Compound  Case  Method  Remark  Effective formation energy (against the bulk, stoichiometric crystal at 300 °C) [eV]
V_Mo at C11b MoSi₂(101) surfaces terminated by Si  bulk-truncated surface, most stable termination  PBEsol  not checked against measurements; its lowest form is Si vacancy plus Si on Mo's site; may depend on the cell's size; this ideal face wouldn't be stable in equilibrium; may not be converged with the cell's size  0.85
surface Si vacancy on Si-terminated WSi₂(112) (C11b phase)  surface atoms displaced to the lowest-energy structure found in the as-cut cell  RPBE  not checked against measurements; may depend on the cell's size; this form of the face wouldn't be stable in equilibrium; may not be converged with the cell's size  0.81